Calculated properties

| Compound | Symmetry | Case | Method | Result |
|---|---|---|---|---|
| Ta₂Ga₃ | P4/m, no. 83 | (100) surface, 15.8 Å thick film | PBEsol | density of states within about 0.2 eV of the Fermi level 0.473 states/eV per atom |
| cubic K2SiF6 | Fm-3m | Cs substituting for K, 1 in 8 | r2SCAN | lattice constant a 8.154 Å; mean distance from the doped site to its 12 nearest neighbours 3.015 Å |
| NaAgAu₂F₈ | I422, no. 97 | - | PET-MAD-S 1.6 (machine-learned potential) | formation energy -1.61 eV/atom |
| ZrTiGe2Si2 | C2 | Al substituting for Si (14-fold site), 1 in 12 | PBEsol | lattice constant a 5.027 Å; lattice constant b 8.572 Å; lattice constant c 5.098 Å; mean distance from the doped site to its 14 nearest neighbours 2.945 Å; change in volume per atom 0.549 % |